DFT results

optB86b-vdW predicts that TiNb2Si3Ge3 [C2] (remark: doubtful: it includes the strain energy of another functional's geometry) has an energy of mixing from TiNb2Ge6 and TiNb2Si6 in the C222 structure of 25.95 meV/atom.